DFT results

SOGGA11 predicts that neutral tin on the cadmium site (Sn_Cd) in ilmenite cadmium metastannate (supercell of 40 atoms) has a calculated width of the largest electronic gap close to E_F of 1.267 eV and a calculated E_gap (HOMO-LUMO) of 0.909 eV. Measurements on undoped CdSnO3 (ilmenite, R-3) find a band gap of 3.07 eV.

BLYP gives a thin (010)-oriented layer of Ca2Pt2Cd (~9 Å thick, outermost Pt replaced by Au) (remark: doubtful) an average DOS within approximately ±0.2 eV of the Fermi level of 0.508 states/eV per atom.

HSEsol+SOC predicts that CaY2Se4 [Imma, No. 74] has a calculated energy gap of 1.74 eV.

HSEsol gives Ca2SnSe4 [Pbam, No. 55] a calculated E_g (direct) of 0.925 eV.